DFT results

Crystal	Space group	System	Theory	Remark	Result
180° polarization domain wall on (10-10) in wurtzite-structure CuBr	-	zigzag inversion domain boundary IDB*	DFT (PBEsol)	not checked against measurements; the functionals may have ended in unlike forms of the wall; a lower form on the path isn't counted	DW energy -56.3 mJ/m²
the reaction CH3NC(CH3)NCH2* → CH3NC(CH3)NCH* + H* on Co/Si-terminated CoSi2(110)	-	-	RPBE//rev-vdW-DF2	not checked against measurements	reaction energy E_rxn, non-interacting separate adsorbates 0.68 eV
gallium(III) phosphide	-	Mg–vacancy defect pair (Mg_Ga–v_P), charge state -1, total spin 1/2, point group approx. Cs	DD-PBE0 on HSE06 geometries	-	sum of Ga atomic spin populations 0.61 electrons; sum of Mg atomic spin populations 0.05 electrons; sum of P atomic spin populations 0.35 electrons
Sb-substituted Si3Ge (P-4m2, 0.521% of Si atoms replaced, dopant density 1.9×10²⁰ cm⁻³)	-	chemically ordered alloy, supercell of neutral dopants, mm2 dopant site with 2 Si and 2 Ge nearest neighbors, lattice constants from undoped r2SCAN	r2SCAN meta-GGA	not checked against measurements; another form is close in energy, and other methods may prefer it	Δ(E_F − E_CBM) on switching on spin-orbit coupling for the pristine host in the rigid-band approximation (RBA) at the same n-type carrier density 0.000 eV
reaction SiF* → F* + Si* on Si-terminated NbSi2(10-12) precovered with 13.7 Si per nm²	-	1.53 nm² surface supercell	harmonic transition-state theory on RPBE//rev-vdW-DF2	the surface itself rearranges; the layer has a lower arrangement that the search missed	log10(k_1/s⁻¹), forward step, T = 200 °C 6.1; log10(k_1/s⁻¹), forward step, T = 300 °C 7.2; log10(k_1/s⁻¹), forward step, T = 400 °C 8.1; log₁₀(k_−1/s⁻¹), reverse step, per site with θ = 1 for each reacting adsorbate, T = 300 °C 4.3
initially bare Cu(100), after adsorbing 23.7 F per nm²	-	reaction F(g) → F(surface), 1.01 nm² cell	RPBE//r²SCAN+rVV10	r2SCAN+rVV10 missed its lab check; a rebuilt layer, which a real surface needn't reach	mean energy change of the reaction on going from zero to this coverage -3.20 eV
amorphous InGaZnO4 of low density (5.24 g/cm³)	-	In atom (bonded to 5 O; 3.89 Å from the defect) at an O vacancy (charge 0; the missing O was bonded to 2 Ga and 1 Zn; nearest metals Ga at 1.3 Å, Ga at 1.5 Å, Zn at 3.1 Å, Ga at 3.9 Å and In at 3.9 Å)	HSE06 on r²SCAN geometries	such values missed their lab check, which had only other elements; a learned potential made the glass	nuclear quadrupole interaction constant C_Q(¹¹⁵In) 136 MHz
gallium(III) nitride	-	In–Mn defect pair (In_Ga–Mn_Ga), charge +1, spin 3/2, about C1 symmetry, nucleus: Ga with 4 N at 1.92 to 1.95 Å, 3.26 Å from the atom with the most spin	DD-PBE0 on HSE06 geometries	-	nuclear quadrupole coupling constant (NQCC) of gallium-69 11.2 MHz; spin-up minus spin-down electron count in the atom's Voronoi cell 0.013 electrons
free-standing (101)-oriented anatase TiO2 film (I41/amd, 6 cation layers thick)	-	2×1 cell, bare, 2 Al_Ti + 1 V_O per 39 Å² cell, dopants in the second cation layer	r²SCAN+rVV10	this method missed its lab check	segregation energy relative to the film center (negative = favorable) -0.064 eV per Al
titanium disilicide	Cmcm	substitutional Li impurity at the Si site, energetically preferred site among the inequivalent ones	optB86b-vdW on r²SCAN geometries	not checked against measurements	defect formation energy of dissolved Li, chemical potentials fixed by bulk Li and bulk Si 0.16 eV
the reaction Ru(C2H5)Cp(CO)2* → Ru(C2H5)(CO)2* + (Cp)* on Ru(0001) precovered with 3.8 NH per nm²	-	1.59 nm² cell	r²SCAN+rVV10//rev-vdW-DF2	the same calculation in rev-vdW-DF2 missed its lab check on clean surfaces' barriers; DFT didn't follow the whole path; the clean surface's value is doubtful; it binds differently on the clean surface	transition-state energy relative to that on the clean surface, both referenced to the gas phase 0.56 eV
perovskite-phase BaZrO3 with 1 zinc and 2 niobium co-substituted for zirconium in every 8 formula units	-	most stable configuration found, fully relaxed (zero stress), space group P4/m, a ≤ b ≤ c in pseudocubic setting, single domain, clamped, 0 K	DFT-LDA	the same calculation in r2SCAN+rVV10 missed its lab check	directionally averaged static relative permittivity ε_r 63.5; static dielectric tensor component ε_aa 56.9; static dielectric constant along b 66.8; c-axis static κ 66.8